| formula | symmetry | case | functional | remark | result | observed |
|---|---|---|---|---|---|---|
| Na2MnF6 | P-3m1 | - | PBE+U | - | E_form -2.81 eV/atom | - |
| bcc Nb | - | - | PBE | - | compression modulus 169 GPa | bulk modulus 169 GPa (bcc) |
| GeBiSbS4 | - | sheet | r²SCAN | doubtful | IP 6.27 eV | - |
| PbSi2 | C2/m | -0.8% biaxial strain in the (001) plane | PBE | - | V/N 26.3 A^3/atom | - |
| Ba2BiTaO6 | P4/mmm | - | SCAN | doubtful: it includes the strain energy of another functional's geometry | E_form -2.59 eV/atom | - |
| SmSbTe | P4/nmm | +2% biaxial strain in the (110) plane | PBE | - | mean density of states in a window of roughly ±0.2 eV centred on EF 2.506 states/eV per atom; spin polarization ratio near the Fermi energy 78.76 %; maximum atom-resolved spin moment 5.341 μ_B; strain energy per atom 6.830 meV/atom; average of the two in-plane principal stresses (tension taken as positive) 1.791 GPa | - |
| MnS | P63/mmc | - | revPBE | not the ground state; doubtful: it relaxed to a cell whose proportions differ from the given one's by over 8% | total magnetic moment per atom 2.25 μB per atom | - |
| Zr3CN2 | C2/m | on the lattice of Ti3CN2 | LAK | - | mean density of states in a window of roughly ±0.4 eV centred on EF 0.211 states/eV per atom | - |
| WTe2 | - | sheet | r²SCAN | without LO-TO splitting | highest phonon wavenumber at q = 0 (without LO–TO splitting) 246 cm^-1 | - |
| Ti6CN5 | C2/m | +3% biaxial strain in the (001) plane, other dimensions held | PET-OMat-S (machine-learned potential) | - | strain energy per atom 32.62 meV/atom; average of the two in-plane principal stresses (tension taken as positive) 16.67 GPa | - |
| In2Ga2AsBi3 | Imm2 | at 0.5 GPa | r²SCAN | - | V/N 28.3 A^3/atom | - |
| NbAs2O6 | Pbca | - | PBEsol | - | V/N 13.3 A^3/atom | - |
| K2AuAs | Cmcm | - | GW (G0W0 from PBEsol) | - | calculated minimum direct band gap 1.564 eV | - |
| TiSiC2 | P3m1 | on the lattice of TaSiC2 | PBEsol | - | calculated band gap 1.05 eV | - |
| moissanite-6H (SiC) | - | started as P63mc | Vashishta (force field) | - | total energy with respect to the R3m structure 0.73 meV/atom | - |
| FePtCdPb | P4mm | - | PBEsol | - | V/N 17.8 A^3/atom | - |